DFT results

Sr4As2HBr [R-3m] | LDA | calculated smallest direct gap 1.446 eV
copper hafnium selenide (Cu2HfSe3) [P21/m] | M06-SX | calculated smallest direct gap 1.556 eV
magnesium mercury zinc selenide (Mg2HgZn2Se5) [I-4m2], at 2 GPa | HISS+SOC | calculated smallest direct gap 2.269 eV
LaSeBr [P4/nmm] | rVV10 | calculated smallest direct gap 0.865 eV